First-principles data

AuCuTlO4 [C2/c, no. 15] | a test of r2SCAN's magnetic order (no splitting calculated) | mean altermagnetic splitting in HSE06 0.000 eV
IrCs2OCl5 [Cmcm, no. 63] | a test of r2SCAN+rVV10's magnetic order (no splitting calculated) | mean altermagnetic splitting in HSE06 0.000 eV
TaNiO4 [P2_1/c, no. 14] | a test of r2SCAN+U's magnetic order (no splitting calculated) | mean altermagnetic splitting in HSE06 0.000 eV
Cu(OH)F [P21/c] | a study of an altermagnet's splitting in HSE06 (with r2SCAN's k-mesh correction) (remark: from a coarse k-mesh) | mean altermagnetic splitting in HSE06 0.071 eV